Simulation summary

Within LAK on r2SCAN geometries, an O atom (neighbours Ga at 1.82 Å (which has 3 O), In at 2.13 Å (5 O), In at 2.19 Å (6 O); 2.79 Å from the defect) at an O vacancy (charge +1; the missing O was bonded to 1 In and 2 Ga; nearest metals Ga at 1.8 Å, Ga at 2.0 Å, In at 2.5 Å, In at 3.2 Å and Ga at 3.7 Å) in a-InGaZnO4 (cooling rate 3 K/ps) (remark: a learned potential made the glass; this form is never the stable one in HSE06) is found to have a N_s↑ − N_s↓ in the atom's PAW sphere of 0.003 electrons and a p spin population ρ_p inside the atom's PAW sphere of 0.087 electrons.
An In atom (neighbours O at 2.09, 2.13, 2.15, 2.60 and 2.61 Å; nearest metal Zn at 3.04 Å; 2.01 Å from the defect) with the most spin in its sphere at an O vacancy (charge +1; the missing O was bonded to 2 In and 2 Zn; nearest metals Zn at 1.8 Å, Zn at 1.9 Å, In at 2.0 Å, In at 2.4 Å and Ga at 3.7 Å) in amorphous In-Ga-Zn-O (In:Ga:Zn = 2:1:1) was studied in HSE06 on r2SCAN geometries (remark: a learned potential made the glass; it may ionize in a larger cell; this form is never the stable one in HSE06), where its N_s↑ − N_s↓ in the atom's PAW sphere equals 0.074 electrons, its p spin population ρ_p inside the atom's PAW sphere equals 0.037 electrons and its n_d↑ − n_d↓ in the atom's PAW sphere equals 0.005 electrons.